DFT results

Calculations on cubic Rb3AsSe4 (space group I-43m, no. 217) with r²SCAN yield a volume of 36 Å³ per atom.